Simulation summary

Within PET-OMAD-S (machine-learned potential), RuAl6Si2 in P-62m is found to have a compression modulus of 101 GPa.

The Hf_Ti defect in RuVTi in I4mm (1 out of 9) was studied in r²SCAN+SOC, where its substitutional energy equals 0.48 eV.

Within DFT (r2SCAN), RuVTiSi2 in Pmc21 is found to have a density of states N(E) averaged over approximately E_F ± 0.4 eV of 0.748 states/eV per atom.

Within DFT (r2SCAN), GaAl3Pt4Mg2 in Pmm2 is found to have an average volume per atom of 16.6 Å3/atom.

Rh3Sn in Pm-3m was studied in PET-OMAD-S (machine-learned potential), where its E_f equals -0.29 eV/atom.

The Nb_Mo defect in Ru5Mo in Amm2 (1 out of 6) was studied in DFT (r2SCAN), where its density of states N(E) averaged over approximately E_F ± 0.4 eV equals 0.851 states/eV per atom.

Within DFT-PBEsol, the Pb_Bi defect in BiTeO3I in P21/c (1 out of 4) (remark: doubtful: it includes the strain energy of another functional's geometry) is found to have a substitutional energy of 1.17 eV.

Within BEEF-vdW, Mo2W3GeSi9 in Fmm2 is found to have a density of states N(E) averaged over approximately E_F ± 0.4 eV of 0.134 states/eV per atom.

The P_S defect (site 6 of 10) in Sn2Ti2ZrS10 in P3m1 (1 out of 30) was studied in r²SCAN+D3(BJ), where its substitutional energy equals 2.54 eV.

In substituting for Ti in Ti2GaC MAX phase in P63/mmc (1 in 16) was studied in hybrid DFT (HSE06), where its density of states N(E) averaged over approximately E_F ± 0.4 eV equals 0.258 states/eV per atom.

AgCdAu6Mn in Cm was studied in DFT (LDA), where its computed bandgap energy equals 0.00 eV.

Within DFT-PBEsol, the Ru_Ti defect in InTi2N in P63/mmc (1 out of 16) is found to have a unit cell dimension a of 3.047 Å, a lattice parameter c of 13.88 Å, a mean distance between the dopant and its 3 nearest neighbours of 2.201 Å and a ΔV_atom/V_atom of -0.417 %.

Within DFT (LDA), the neutral v_Ti defect in TiIn2O5 in Cmcm (32-atom cell, chemical potentials of the pure elements) (remark: doubtful: it includes the strain energy of another functional's geometry) is found to have a defect formation enthalpy ΔH_f of 12.95 eV.

Within DFT (r2SCAN), PtCa6O8 in Fm-3m is found to have a lowest photon energy hν with α ≥ 10 μm⁻¹ of 3.991 eV, a reflectance at 589 nm of 12.52 %, a refractive index at 589 nm of 2.095, an extinction coefficient k at 589 nm of 0.000, a refractive index at 193 nm of 1.253 and an extinction coefficient k at 193 nm of 1.030.

Co5Ag3 in Cmmm was studied in hybrid DFT (HSE06), where its maximum spin magnetic moment on a single atom equals 2.095 Bohr magnetons.

Within DFT (r2SCAN), the (010) surface of Ba2SeTe in Pmmn (13.5 Å film) is found to have a conduction band minimum below the vacuum level of 2.32 eV.

Within DFT (r2SCAN), the Y_Ba defect in monoclinic BiBaO3 in C2/m (1 out of 6) is found to have a unit cell dimension a of 10.59 Å, a cell parameter along the b axis of 6.189 Å, a lattice parameter c of 6.151 Å, a mean distance between the dopant and its 5 nearest neighbours of 2.288 Å and a ΔV_atom/V_atom of -0.571 %.

Within DFT-PBEsol, Au substituting for Cd (site 4 of 4) in Cd4Hg2S3Se3 in Pmm2 (1 in 8) is found to have a computed energy of the lowest unoccupied state relative to the highest occupied state of 0.000 eV.

Within DD-r²SCANH, the F_O defect (site 3 of 3) in Ca3SiO5 in P63mc (1 out of 20) is found to have a computed maximum bandgap in the neighbourhood of the Fermi energy of 2.880 eV, a computed energy of the lowest unoccupied state relative to the highest occupied state of 2.832 eV, a cell spin magnetic moment of 1 Bohr magnetons and a maximum spin magnetic moment on a single atom of 0.071 Bohr magnetons.

Within r²SCAN+D3(BJ), the C_N defect (site 1 of 8) in Al2InScN4 in P3m1 (1 out of 32) is found to have a substitutional energy of 3.78 eV.

Within BLYP, Zn substituting for B in SrB2PtO6 in R-3 (1 in 8) is found to have a cell spin magnetic moment of 1 Bohr magnetons and a maximum spin magnetic moment on a single atom of 0.174 Bohr magnetons.

Within DFT (r2SCAN), Ta substituting for Nb (site 2 of 2) in Ca2Nb3O8 in C2/m (1 in 6) is found to have a unit cell dimension a of 11.62 Å, a cell parameter along the b axis of 6.216 Å, a lattice parameter c of 5.097 Å, a mean distance between the dopant and its 6 nearest neighbours of 2.010 Å and a ΔV_atom/V_atom of 0.243 %.

Within WC, the ordered Sb2Se0.5Te2.5(100) surface in Imm2 (film thickness 4.3 Å) (remark: doubtful: it includes the strain energy of another functional's geometry) is found to have an E_surf of 0.30 J m-2.

the RhMnSrGe2(100) surface in I-4m2 (film thickness 6.2 Å) was studied in DFT (r2SCAN), where its magnetic moment per atom equals 0.69 Bohr magnetons per atom.